Simulation summary

HSE06+D3(BJ) predicts that a near-interface V_W in a-HfO2/1L WSe2 (3.2 Å into monolayer WSe2 from interface 1, site bonded to 6 Se) (remark: one site in one model; the carrier is trapped on other atoms nearby) has a spin-only total magnetic moment of the supercell, charge state -2 of 2 Bohr magnetons, a shortest Se···Se separation across the vacancy, charge state -2 of 3.17 Å and a peak single-atom spin from Hirshfeld population analysis, on W, in the -2 charge state of 0.37 Bohr magnetons. HSE06 gives a Si monovacancy near the interface between SiO2 and Si(111) (d = 4.9 Å into Si from interface 1, 4 bonded Si neighbours) (remark: one site in one model) a spin-only total magnetic moment of the supercell, charge state 0 of 0.00 Bohr magnetons and a shortest Si···Si separation across the vacancy, charge state 0 of 2.74 Å. HSE06 predicts that oxygen-vacancy–hydrogen complex near the interface of an amorphous La2O3 film on amorphous SiO2 (d_int = 0.5 Å (in a-La2O3, from interface #1)) (remark: one site in one model; the passivant doesn't stay bonded at the defect) has a spin-only total magnetic moment of the supercell, charge state +3 of 0.00 Bohr magnetons, a nearest-neighbor distance of the H atom, to O, charge state +3 of 0.964 Å and a net atomic charge on the H atom from IAO population analysis, charge state +3 of 0.37 e. HSE06+D3(BJ) predicts that an O vacancy near the interface of a-HfO2 on ML WS2 (3.0 Å deep in the a-HfO2 layer measured from interface 2, bonded to 4 Hf) (remark: one site in one model) has a spin-only total magnetic moment of the supercell, charge state +1 of 1 Bohr magnetons, a shortest Hf···Hf separation across the vacancy, charge state +1 of 3.30 Å and a peak single-atom spin from Hirshfeld population analysis, on Hf, in the +1 charge state of 0.28 Bohr magnetons. HSE06 predicts that O interstitial near the amorphous SiO2/amorphous InGaZnO4 interface (distance to interface 1 = 3.7 Å, in a-InGaZnO4, CN(O) = 1 at q = +2, CN(Ga) = 2 and CN(In) = 1 at q = -2) (remark: one site in one model; its depth differs with its charge) has a spin-only total magnetic moment of the supercell, charge state +2 of 2 Bohr magnetons, a shortest bond length of the O atom, to O, charge state +2 of 1.189 Å, a net atomic charge on the O atom from IAO population analysis, charge state +2 of 0.00 e and a peak single-atom spin from Hirshfeld population analysis, on O, in the +2 charge state of 1.04 Bohr magnetons. HSE06 gives O interstitial near the amorphous HfO2/amorphous In2O3 interface (6.9 Å inside a-In2O3 from interface 1, coordinated by 2 O (q = +2) or 4 In (q = -2)) (remark: one site in one model; its depth differs with its charge) a spin-only total magnetic moment of the supercell, charge state -1 of 1 Bohr magnetons, a nearest-neighbor distance of the O atom, to In, charge state -1 of 2.196 Å, a net atomic charge on the O atom from IAO population analysis, charge state -1 of -0.56 e and a peak single-atom spin from Hirshfeld population analysis, on O, in the -1 charge state of 0.66 Bohr magnetons. HSE06 gives V_O + 2 H near the m-HfO2(001)/a-SiO2 interface (d_int = 2.0 Å (in a-SiO2, from interface #1)) (remark: one site in one model) a spin-only total magnetic moment of the supercell, charge state 0 of 0.00 Bohr magnetons. HSE06 predicts that interstitially incorporated H close to where an amorphous Al2O3 film meets bixbyite-phase In2O3(001) (0.9 Å into the bixbyite In2O3 from interface 1, bonded to 1 O at charge +1, bonded to 1 Al + 1 In at charge -1) (remark: one site in one model) has a spin-only total magnetic moment of the supercell, charge state 0 of 1 Bohr magnetons, a net atomic charge on the H atom from IAO population analysis, charge state 0 of 0.02 e and a peak single-atom spin from Hirshfeld population analysis, on H, in the 0 charge state of 0.35 Bohr magnetons. HSE06 predicts that B on Ge's site with added H near the interface of GeO2 on Ge(001) (3.6 Å into the Ge from interface 1) (remark: one site in one model) has a spin-only total magnetic moment of the supercell, charge state -1 of 1 Bohr magnetons and a peak single-atom spin from Hirshfeld population analysis, on Ge, in the -1 charge state of 0.39 Bohr magnetons. HSE06 gives a Si dangling bond (backed by two N and one O) with As in place of the Si near the interface of Si2N2O on Si(001) (3.4 Å into the amorphous Si2N2O from interface 2) (remark: one site in one model) a spin-only total magnetic moment of the supercell, charge state 0 of 0.00 Bohr magnetons, a nearest-neighbor distance of the As atom, to O, charge state 0 of 1.827 Å and a net atomic charge on the As atom from IAO population analysis, charge state 0 of 1.13 e. HSE06 predicts that a near-interface As vacancy at Al2O3 on As-terminated In0.5Ga0.5As(001) (1.1 Å into the In0.5Ga0.5As from interface 1, the upper As-terminated (001) face of In0.5Ga0.5As against Al2O3, at a site bonded to 1 Al + 1 Ga + 1 In) (remark: one site in one model; a charge may be bound only by the small cell) has a spin-only total magnetic moment of the supercell, charge state 0 of 1 Bohr magnetons, a shortest Ga-In distance across the vacancy in charge state 0 of 2.98 Å and a peak single-atom spin from Hirshfeld population analysis, on In, in the 0 charge state of 0.15 Bohr magnetons. HSE06 gives C_O with added H near the a-HfO2/a-InGaZnO4 interface (d_int = 3.1 Å (in a-InGaZnO4, from interface #1)) (remark: one site in one model; the passivant doesn't stay bonded at the defect; its depth differs with its charge) a spin-only total magnetic moment of the supercell, charge state +4 of 1 Bohr magnetons and a peak single-atom spin from Hirshfeld population analysis, on In, in the +4 charge state of 0.42 Bohr magnetons. HSE06 predicts that interstitial O near the SiO2/Si0.75Ge0.25(001) interface, with Si0.75Ge0.25 strained to match Si (Si0.75Ge0.25, 1.7 Å from interface 1, bonding to Si: 3 at charge +2, 2 at charge 0) (remark: one site in one model) has a spin-only total magnetic moment of the supercell, charge state +2 of 0.00 Bohr magnetons, a nearest-neighbor distance of the O atom, to Si, charge state +2 of 1.681 Å and a net atomic charge on the O atom from IAO population analysis, charge state +2 of -0.82 e. HSE06 gives a regular Si-Si bond with added F near the interface of SiO2 on relaxed Si0.25Ge0.75(001) (0.7 Å into the Si0.25Ge0.75 from interface 2) (remark: one site in one model; the passivant doesn't stay bonded at the defect; the defect moves or rebonds away from this site) a spin-only total magnetic moment of the supercell, charge state -1 of 0.00 Bohr magnetons, a nearest-neighbor distance of the F atom, to Si, charge state -1 of 1.658 Å and a net atomic charge on the F atom from IAO population analysis, charge state -1 of -0.57 e. RPBE-D3(0) on r²SCAN+rVV10 geometries gives one Br atom on free-standing monolayer 1H-MoS2 with one S vacancy in the upper face (where it lands from below) a net spin magnetisation of 1 Bohr magnetons. HSE06 gives an O vacancy with added 2 H near the interface of Al2O3 on GaN(0001) (0.8 Å into the amorphous Al2O3 from interface 1, the Ga face, (0001), of GaN against Al2O3) (remark: one site in one model; the passivant doesn't stay bonded at the defect) a spin-only total magnetic moment of the supercell, charge state +4 of 0.00 Bohr magnetons.